Y-substituted m-phase Hf₀.₅Zr₀.₅O₂ (P21/c) with an Y cation fraction of 6.25% and a compensating O-vacancy fraction of 1.56%, epitaxial constraint: polar phase (001), biaxial strain +3%, orientation of lowest energy for this phase, 1 SQS, Hf₁₅Zr₁₅Y₂O₆₃ by r2SCAN+rVV10 (remark: not checked against measurements) => energy relative to the polar orthorhombic Pca2_1 film -93.0 meV per formula unit
polar orthorhombic (Pca21) HfO₂, epitaxially strained to the (011) plane of the polar phase at -1% biaxial strain, in its own lowest-energy orientation by HSE06 on r2SCAN+rVV10 geometries (remark: not checked against measurements) => energy relative to the polar orthorhombic Pca2_1 film 0.0 meV per formula unit
orthorhombic antipolar Hf₀.₅Zr₀.₅O₂ (space group No. 61, Pbca) containing silicon on 6.25% of its cation sites, epitaxial constraint: polar phase (001), biaxial strain -2%, orientation of lowest energy for this phase, 1 SQS, Hf₁₅Zr₁₅Si₂O₆₄ by r2SCAN+rVV10 (remark: not checked against measurements) => energy relative to the polar orthorhombic Pca2_1 film -11.5 meV per formula unit
polar Pca2₁ phase of Hf₀.₅Zr₀.₅O₂ with 6.25 cat.% Gd and compensating vacancies on 1.56% of O sites, epitaxial constraint: polar phase (001), biaxial strain +1%, orientation of lowest energy for this phase, 1 SQS, Hf₁₅Zr₁₅Gd₂O₆₃ by HSE06 on r2SCAN+rVV10 geometries (remark: not checked against measurements) => energy relative to the polar orthorhombic Pca2_1 film -4.2 meV per formula unit
Sc-substituted Pbca Hf₀.₅Zr₀.₅O₂ (antipolar orthorhombic), Sc/(all cations) = 6.25%, compensating O vacancy site fraction = 1.56%, epitaxial constraint: polar phase (001), biaxial strain +2%, orientation of lowest energy for this phase, 1 SQS, Hf₁₅Zr₁₅Sc₂O₆₃ by HSE06 on r2SCAN+rVV10 geometries (remark: not checked against measurements) => energy relative to the polar orthorhombic Pca2_1 film -13.3 meV per formula unit
Gd-substituted Pbca ZrO₂ (antipolar orthorhombic), Gd/(all cations) = 6.25%, compensating O vacancy site fraction = 1.56%, epitaxial constraint: polar phase (001), biaxial strain -2%, orientation of lowest energy for this phase, 1 SQS, Zr₃₀Gd₂O₆₃ by r2SCAN+rVV10 (remark: not checked against measurements) => energy relative to the polar orthorhombic Pca2_1 film -39.4 meV per formula unit
Ca-substituted m-phase HfO₂ (P21/c) with a Ca cation fraction of 3.12% and a compensating O-vacancy fraction of 1.56%, epitaxial constraint: polar phase (001), biaxial strain 0%, orientation of lowest energy for this phase, 1 SQS, Hf₃₁CaO₆₃ by HSE06 on r2SCAN+rVV10 geometries (remark: not checked against measurements) => energy relative to the polar orthorhombic Pca2_1 film -51.6 meV per formula unit
polar Pca2₁ phase of ZrO₂ with 3.12 cat.% Mg and compensating vacancies on 1.56% of O sites, epitaxial constraint: polar phase (001), biaxial strain +2%, orientation of lowest energy for this phase, 1 SQS, Zr₃₁MgO₆₃ by DFT (PBEsol) (remark: not checked against measurements) => energy relative to the polar orthorhombic Pca2_1 film -12.6 meV per formula unit